Simulation summary

Compound; Space group; Case; Functional; Remark; Result
amorphous InGaZnO_x (In/Ga/Zn molar ratio 4/1/1); -; "O atom (bonded to 2 In and 1 Ga; to 2 In and 2 Ga without the defect; 3.30 Å from the defect) at an O vacancy holding one H (charge +1; as H on metal; the missing O was bonded to 2 In and 1 Ga; nearest metals In at 2.0 Å, In at 2.2 Å, Ga at 2.9 Å, In at 3.3 Å and In at 3.9 Å)"; HSE06 on r2SCAN geometries; "such values missed their lab check; a learned potential made the glass; includes a lasting rearrangement of the glass"; ¹⁷O QCC (C_Q) 5.12 MHz
a-InGaZnO4; -; "O atom (bonded to 1 In, 1 Ga and 1 Zn; 3.69 Å from the defect) at an O vacancy (charge 0; the missing O was bonded to 1 In and 2 Ga; nearest metals Ga at 1.9 Å, In at 2.2 Å, Ga at 3.0 Å, In at 3.0 Å and Zn at 3.5 Å)"; LAK on r2SCAN geometries; "such values missed their lab check; a learned potential made the glass; includes a lasting rearrangement of the glass"; ¹⁷O QCC (C_Q) 3.79 MHz
clean Si(001)-(2×1) surface; -; band of the antisymmetric Si-H stretch of SiH3 bonded to Si (2 modes per cell) at the reacting site after the step SiH4(g) → SiH3* + H* (at the two atoms of one dimer (bare Si and bare Si)), 2.4 nm² cell; PBEsol; "not checked against measurements; the product may have lower forms"; integrated IR absorption intensity per cell, polarised along the surface normal 10 km/mol
W vacancy in a stack of orthorhombic Hf0.5Zr0.5O2 between W(001) electrodes with 6.0 more O per nm²; -; in the electrode's outer plane at interface 1, at a site bonded to 2 O + 6 W, 7.5×10¹³ per cm²; HSE06; "one site in one model; includes another atom's leaving its site; includes a wider rearrangement of the stack; another form of the defect shifts it differently; only its sign was checked against measurements"; change in n-type Schottky barrier height, ΔSBH_n (positive with rising EWF) -0.19 eV
N(CH3)3* → CH3N(CH2)CH3* + H* on W(110); -; -; harmonic transition-state theory on rev-vdW-DF2; this method missed its lab check on barriers; "lg(k_fwd/s⁻¹) at 200 °C 8.0; lg(k_fwd/s⁻¹) at 300 °C 8.8; lg(k_fwd/s⁻¹) at 400 °C 9.4; log10 of the reverse rate coefficient in s⁻¹ per surface site at 300 °C, for unit coverages of the reacting species 0.5; log10 of the reactive sticking probability at 300 °C 0.0"
rock-salt MgO; -; oxygen-site nitrogen (NO); r2SCAN with HSE06 band edges; "such peaks were too low in GaN; this method missed its lab check on levels"; vertical emission energy for radiative electron capture by the 0 state 2.76 eV
clean Mo(110) surface; -; reaction SiMe3Cl → SiC3H9* + Cl* (SiMe3Cl = chlorotrimethylsilane), 1.12 nm² cell; RPBE//r2SCAN+rVV10; not checked against measurements; reaction energy from the separated reactants to the adsorbed products, with the surface annealed -0.82 eV
the reaction IrO(hfac)* → Ir(hfac)* + O* on Ir(211); -; hfac: hexafluoroacetylacetonate; r2SCAN+rVV10//rev-vdW-DF2; this method puts whole depositions too far uphill; reaction energy relative to isolated adsorbed species, without coadsorbate interactions -0.76 eV
neutral Cl atom interacting with a neutral Ba atom in vacuum; -; lowest electronic state found, spin-unrestricted; scalar-relativistic r2SCAN; spin-contaminated, so the true ground state's may differ; "net number of unpaired spins at a separation of 0.25 Å 1; net number of unpaired spins at a separation of 0.3 Å 3"
Si–N bond cleavage in Si(OH)3-NHSi(CH3)3 (a cluster model of SiCN) by HF in aqueous solution; -; 3 further explicit waters, etchant at 1 mol/L, associative path; PBE0-D3(BJ)/SMD//B3LYP-D4; "this method missed its lab check; the change with temperature is unreliable; ωB97M-V's Si-N barriers are far below those from measured etch rates"; log10 of the per-bond transition state theory rate in s⁻¹ at 80 °C in 1 M etchant 7.2
solid Ca(C14H23)2(thf) (C14H23 has SMILES CC(C)c1cc(C(C)C)c(C(C)C)[cH-]1); -; molecular crystal, space group C2/c, 2 formula units per primitive cell, hypothetical packing copied from the Sr analogue; rev-vdW-DF2; "this method missed its lab check on differences between like compounds; this functional's sublimation energies depend on the pseudopotentials"; "sublimation energy excluding zero-point and thermal contributions 176.2 kJ mol⁻¹; ΔH_sub(298 K) estimated as ΔE_static − 2RT 171.2 kJ mol⁻¹; energy required to separate the crystal into isolated molecules frozen at their crystal geometry 183.8 kJ mol⁻¹; molecular relaxation energy (gas-phase minimum minus isolated molecule at its crystal geometry) -7.6 kJ mol⁻¹"
zinc-blende AlAs; F-43m; Si on Al's site next to interstitial H, in its lowest form at each charge; r2SCAN; "the pair may not be bound; not checked against measurements"; "lowest diagonal component of the elastic dipole tensor in its principal axes, for charge state +2 and a Fermi level at the valence band edge (positive if it swells the crystal) 2.3 eV; intermediate principal double-force moment of the defect (elastic dipole, positive = expansive), charge +2, Fermi level at the top of the valence band 2.4 eV; largest principal value of the elastic dipole tensor in charge state +2 with the Fermi level at the VBM (positive for lattice expansion) 5.8 eV"
gaseous SbCl3(SMe2); -; -; PBE0-D3(BJ); -; "shortest Sb–Cl bond distance between the central atom and a ligand 2.349 Å; longest antimony-chlorine distance from centre to ligand 2.378 Å; interatomic distance between the central antimony atom and the sulfur atom of the ligand 3.088 Å; q(Sb) of the central atom, IAO 1.04 e; q_Bader(Sb), central atom 1.60 e"
elementary step AlCl2F* → AlClF* + Cl* at the Al/Ni-terminated (110) surface of NiAl; -; -; r2SCAN+rVV10//rev-vdW-DF2; the same calculation in rev-vdW-DF2 missed its lab check; "reaction barrier measured from the adsorbed reactant 0.39 eV; apparent activation barrier, referenced to the gas-phase reactant -1.61 eV"
gas-phase ligand exchange Si(CH3)3(N(CH3)2) + SiH3N(CH3)2 → Si(CH3)2(N(CH3)2)2 + SiH3CH3; -; -; transition-state theory with Eckart tunneling on ωB97M-V//ωB97X-D3(BJ); not checked against measurements; "log10(k∞/k_coll) at 100 °C -37.3; log10(k∞/k_coll) at 200 °C -31.3; log10(k∞/k_coll) at 300 °C -27.3; log10(k∞/k_coll) at 400 °C -24.5"
amorphous SiO2 with 4.1 OH per nm²; -; "reaction O-H* + O-SiH3* → (O)2SiH2* + H2 (later ligand exchange; following O-H* + SiH3(NiPr2) → O-SiH3* + HNiPr2; the grafted Si is bonded to one O of the surface), 1.45 nm² cell"; HSE06-D3(BJ)//r2SCAN+rVV10; "not checked against measurements; one patch of a glass that a learned potential made"; "reaction energy to the separated products -0.57 eV; ΔE_rxn (adsorbed products, before desorption) -0.65 eV; energy cost of desorbing the gaseous product from the surface 0.08 eV"